Calculated properties

1. 4H-SiC, beryllium incorporated on the carbon sublattice, 4H polytype, charge -1, spin 1/2, on the quasi-cubic site of C, about Cs symmetry, nucleus: Si with 4 C at 1.88 to 1.90 Å, 4.76 Å from the atom with the most spin, mean of 2 alike: PBEsol on HSE06 geometries (remark: rough, as it's sensitive to the k-mesh; the isotropic part lacks core polarization) isotropic ²⁹Si hyperfine coupling a -4.34 MHz, axial ²⁹Si hyperfine coupling b (A∥ = a + 2b) -2.82 MHz